Crystal	System	Theory	Remark	Result
4H-SiC	P–Si complex (P(C)–Si(C)), 4H polytype, charge +1, Cs symmetry, local vibrational mode: the 3rd highest of 3, mainly a stretch of Si-Si, in a phonon gap	PBEsol at r2SCAN's lattice	its lab check passed, but had no case like this	harmonic wavenumber 637 cm^-1
GaN(10-10), with one F on each top Ga and one H on each top N	surface F atom (bonded to Ga, and to Hf of the adsorbate; 0.2 Å above the adsorbate-free surface's top heavy atom; one of 2 alike) beside reacted Hf(NMe2)4 (turned into C8H25HfN4 (with H from the slab, on F)), coverage 1.01 per nm²	r2SCAN+rVV10	other products may be lower	length of the F–Ga bond 1.84 Å; F–Hf bond length to the adsorbate 2.24 Å